crystal	symmetry	functional	calculated band gap [eV]
tetragonal Ag₂CdI₄	I4̄2m	HSE06	2.97